| Compound | Symmetry | Case | Theory | IP [eV] |
|---|---|---|---|---|
| Cd3Hg2Se2Te3 | Cm | (010) face, 4.5-Å-thick slab | HSEsol | 5.90 |
| orthorhombic AgInS2 | - | (100) face, 3.5-Å-thick slab | HSE06 | 6.37 |
| CaBiO2Cl | P2_1/m | (110) face, 10.2-Å-thick slab | r2SCAN | 6.48 |
| β-RbSiH3 | - | (010) face, 13.4-Å-thick slab | r²SCAN+D3(BJ) | 4.01 |
| MgGeO3 | - | film, in (110) orientation,, t ≈ 8 Å, outermost O atoms replaced with S | PBEsol+D3 | 5.92 |
| Na2HgF4 | C2/m | (010) surface, 6.8 Å film | PBEsol | 6.60 |
| BiTaO4 | Cm | (010) face, 5.9-Å-thick slab | WC | 5.36 |
| In2Sb2Se3Te3 | C2/m | 2D sheet, layer count 2 | r²SCAN+D4+SOC | 5.38 |